Al6As5P (Cm, no. 8) by PBEsol (remark: doubtful) -> electron effective mass 0.31 m_0
Cd3CoSe4 (Amm2, no. 38) by optB88-vdW (remark: doubtful: the gap is so narrow that the bands may be inverted) -> electron effective mass 2.79 m_0